Task: estimate the GGA-PBEsol result for TiSi (Cmmm, #65) (under uniaxial strain of +1% in the [001] direction).
Answer: frequency of the lowest Γ-point optical mode (negative values denote imaginary frequencies) 148.4 cm⁻¹

Q: What does rVV10 give for Sn2H2Cl4 (P21/c, #14) (under 1.5 GPa pressure)?
A: The average volume per atom is 22 Å^3/atom.

Q: What does r²SCAN+D3(BJ) give for ZnHg3P8 (C2/m, #12)?
A: The average DOS within approximately ±0.4 eV of the Fermi level is 0.163 states/eV per atom.

Task: estimate the HSE12s result for BeCu2GeS4 (I-4, #82).
Answer: strong-absorption onset (α = 10 μm⁻¹) 3.216 eV, spectral reflectance at 589 nm 21.68 %, 589 nm refractive index 2.742, k at 589 nm 0.000, 193 nm refractive index 2.851 and k at 193 nm 1.156

Task: estimate the SevenNet-l3i5 (machine-learned potential) result for Cs3TeO3F3 (R3, #146).
Answer: G_Hill 9.83 GPa, aggregate Young's modulus Y (VRH) 26.41 GPa, elastic modulus C11 40.35 GPa, elastic modulus C12 20.52 GPa, elastic modulus C13 24.14 GPa and elastic modulus C33 33.77 GPa

Q: What does GGA-PBEsol give for AgBiSiSe4 (I-4, #82) (remark: doubtful: the cell is unstable against strain in DFT)?
A: The elastic modulus C11 is 49.25 GPa, the elastic modulus C12 is 36.43 GPa, the elastic modulus C13 is 21.86 GPa, the elastic modulus C33 is 32.52 GPa and the elastic modulus C44 is -8.20 GPa.

Q: What does GW (G0W0@r²SCAN) give for BiN2F5 (Immm, #71) (under biaxial strain of +3% in the (100) plane)?
A: The calculated direct band gap is 6.752 eV.

Q: What does r²SCAN+D3(BJ) give for SbS2 (C2/m) (+1.5% biaxial strain in the (001) plane)?
A: The electron band mass is 0.73 mₑ.

Task: estimate the HSE result for In2Ga2PSb3 (P3m1, #156) (under biaxial strain of -2.4% in the (0001) plane).
Answer: elastic strain energy 11.89 meV atom⁻¹ and average of the two in-plane principal stresses (tension taken as positive) -2.837 GPa

Q: What does OFR2 give for Pt5Mn (P4/mmm) (remark: not the ground state)?
A: The average volume per atom is 15 Å^3/atom.

Task: estimate the HSE result for In2Ga3Al3P8 (P3m1, #156).
Answer: calculated energy band gap 1.9 eV

Q: What does HSE give for La6Co2Pd (P-31m, #162) (P-31m-ordered, unlike-pair fraction 33%)?
A: The average DOS within approximately ±0.4 eV of the Fermi level is 0.844 states/eV per atom.